formula	system	theory	remark	result
Si substituting for Al at the Σ5 (310)[001] symmetric tilt grain boundary in L12 Al3Sc	substituting on the most open Al site, one solute atom per 1.06 nm²	r²SCAN	not checked against measurements	bulk-to-segregation-site energy difference for the solute, substitutional in bulk Al3Sc as reference (negative = exothermic segregation) -0.18 eV
Si in place of an interfacial Sc atom in the Al3Sc(111)/Ru(0001) coincidence cell	substituting on the most compressed Sc site, one solute atom per 0.87 nm², matched at 3:13 surface cells, rotated by 16.1°, Ru strained by 2.7% and 2.7%	r²SCAN	not checked against measurements; an idealized interface, with no sites tried inside the Ru	bulk-to-segregation-site energy difference for the solute, substitutional in bulk Al3Sc as reference (negative = exothermic segregation) -1.92 eV
Cl on the Al site at the coincidence interface between Al3Sc(111) and Ti-terminated TiN(111)	area per solute 0.87 nm², supercell with 1:4 surface cells, rotation angle 0°, in-plane strains in TiN of -3.4% and -3.4%	r²SCAN	not checked against measurements; an idealized interface, with no sites tried inside the TiN	impurity segregation energy at the most favourable site with respect to a substitutional lattice site in bulk Al3Sc (negative = exothermic) -0.53 eV
Al3Sc(111)/O-terminated α-quartz SiO2(0001) coincidence interface with Cl substituted on Al sites	solute on the most compressed Al site, one per 0.87 nm², 3:4 cell match, 30° rotation, SiO2 strain 1.7% and 1.7%	r²SCAN	not checked against measurements; an idealized interface, with no sites tried inside the SiO2; the partner has distorted; a lower structure may exist; the solute relaxes over 1 Å off that site	bulk-to-segregation-site energy difference for the solute, substitutional in bulk Al3Sc as reference (negative = exothermic segregation) -3.15 eV
Sc-site S at the commensurate Al3Sc(111)/TaN(0001) heterointerface, with TaN in the WC structure type and N-terminated	on the most open Sc position, 1 solute per 0.87 nm², 1:4 surface-cell ratio, 0° in-plane rotation, TaN under -1.6% and -1.6% strain	r²SCAN	not checked against measurements; an idealized interface, with no sites tried inside the TaN	bulk-to-segregation-site energy difference for the solute, substitutional in bulk Al3Sc as reference (negative = exothermic segregation) -0.92 eV
S in place of an interfacial Sc atom in the Al3Sc(111)/Ti(0001) coincidence cell	interfacial solute density of one atom per 0.87 nm², 1:4 surface cells in coincidence at 0°, titanium layer strained by -1.6% and -1.6%	RPBE	not checked against measurements; an idealized interface, with no sites tried inside the Ti	impurity segregation energy at the most favourable site with respect to a substitutional lattice site in bulk Al3Sc (negative = exothermic) -2.31 eV
Cu substituting for Sc at the coincidence interface of Al3Sc(111) with two sheets of graphene	a single solute atom per 0.87 nm², 3:16 in-plane cell ratio, misoriented by 30°, graphene strained 1.8%/1.8%	rev-vdW-DF2	not checked against measurements; an idealized interface, with no sites tried inside the graphene	impurity segregation energy at the most favourable site with respect to a substitutional lattice site in bulk Al3Sc (negative = exothermic) -0.50 eV
S substituting for Sc at the metastable form of the coincidence interface of Al3Sc(111) with N-terminated wurtzite AlN(000-1)	solute on the most compressed Sc site, one per 1.16 nm², 4:13 cell match, 13.9° rotation, AlN strain 3.2% and 3.2%	r²SCAN	not checked against measurements; an idealized interface, with no sites tried inside the AlN; the clean interface may be only metastable; the solute relaxes over 1 Å off that site	bulk-to-segregation-site energy difference for the solute, substitutional in bulk Al3Sc as reference (negative = exothermic segregation) -1.49 eV